compound & space group & system & method & net spin moment of the cell [μB] & largest spin moment on one atom [μB] \\
\hline
beta-cristobalite silica & I-42d, no. 122 & Br at the O position, site fraction 1/16 & HLE17 & 1.001 & 0.221 \\